According to RPBE, Sn transport along the (11-21)/[1-100] symmetric tilt grain boundary in hexagonal close-packed Ru (remark: the same calculation in r2SCAN missed its lab check) has an Arrhenius activation energy for diffusion along [1-100], including any point-defect formation term of 2.97 eV, an Arrhenius activation energy for diffusion along [11-2-6], including any point-defect formation term of 2.97 eV, an activation energy difference relative to bulk diffusion, along the easiest direction of -1.48 eV and a segregation-corrected activation energy difference, Qgb + E_seg − Q_bulk (easiest direction) of -1.98 eV.